At the PW6B95-D3(BJ)//ωB97X-D3(BJ) level, an intermediate in the gas-phase exchange of ligands between MoBr4 and BCl3 to give MoBr3Cl and BBrCl2 (triplet, with both the old and the new bonds) (remark: not checked against measurements) shows an enthalpy minus the summed enthalpies of the isolated reactants, all at 298 K of 12.4 kJ mol⁻¹.